Simulation summary

formula & symmetry & system & method & remark & result \\
\hline
bixbyite Sc2O3 & - & Mn-for-Sc substitution (Mn_{Sc}), Wyckoff 8a site, 6-fold coordinated by O, mean neighbour distance 2.12 Å & r2SCAN with HSE06 band edges & such peaks were too low in GaN; this method missed its lab check on levels & peak photon energy emitted if electron capture by the +1 charge state is radiative 1.69 eV \\
ordered Hf0.5Zr0.5O2 & P21, #4 & Sr-for-Zr substitution (Sr_{Zr}), atomically ordered alloy & r2SCAN with HSE06 band edges + a polaron self-interaction correction & a charge may not be stable; such peaks were too low in GaN & peak photon energy emitted if electron capture by the -1 charge state is radiative 3.11 eV \\
ordered Mg0.25Zn0.75Se & P-43m, #215 & W-for-Zn substitution (W_{Zn}), atomically ordered alloy & r2SCAN with HSE06 band edges & such peaks were too low in GaN & emission peak energy for radiative hole capture in charge state +1 0.92 eV \\
t-HfO2 & - & Co-for-Hf substitution (Co_{Hf}) & r2SCAN with HSE06 band edges & such peaks were too low in GaN; this method missed its lab check on levels & peak photon energy emitted if electron capture by the -1 charge state is radiative 2.90 eV \\
Al7BN8 & Cm, #8 & Pd-for-Al substitution (Pd_{Al}), ordered-alloy cell, site 4b, N coordination number 4, mean interatomic distance to these N atoms 1.90 Å & r2SCAN with HSE06 band edges & such peaks were too low in GaN & peak photon energy emitted if electron capture by the 0 charge state is radiative 1.91 eV \\
MgZn7Se8 & F-43m & Hf on Zn's site, an ordered alloy, on the 4b site with 4 Se neighbours at a mean 2.47 Å & r2SCAN with HSE06 band edges + a polaron self-interaction correction & a lower state may be missing; such peaks were too low in GaN & emission peak energy for radiative hole capture in charge state +1 1.42 eV \\
MgAl2O4 spinel & Fd-3m, #227 & Nb-for-Al substitution (Nb_{Al}) & r2SCAN with HSE06 band edges & such peaks were too low in GaN & peak photon energy emitted if electron capture by the +2 charge state is radiative 2.53 eV \\
ordered Ga0.875Al0.125As & F-43m, #216 & Fe interstitial (Fe_{i}), atomically ordered alloy & r2SCAN with HSE06 band edges & a lower state may be missing; such peaks were too low in GaN & emission peak energy for radiative hole capture in charge state 0 0.88 eV \\